- amorphous oxide of In and Zn in the atomic ratio 5:1, O atom (bonded to 4 In at 2.11 to 2.31 Å), defect-free quenched configuration #5: r²SCAN (remark: such values missed their lab check; a learned potential made the glass) quadrupole coupling C_Q of ¹⁷O 2.64 MHz, field-gradient asymmetry η 0.24